Crystal; Symmetry; Case; Method; Remark; Highest zone-center phonon [cm⁻¹]
trigonal PbGeSi; P-3m1; -; SevenNet-l3i5 (machine-learned potential); without LO-TO splitting; 412
rhombohedral C₄Cl₃CoO₄Ge; R3; under 0.5 GPa; HSE06+D3(BJ); without LO-TO splitting; 2234
trigonal Cd₄HgZnTe₆; P3m1; -; PET-OMAD-S (machine-learned potential); without LO-TO splitting; 180
rhombohedral HgZn₃S₃Te; R3m; -; PET-MAD-S 1.6 (machine-learned potential); without LO-TO splitting; 321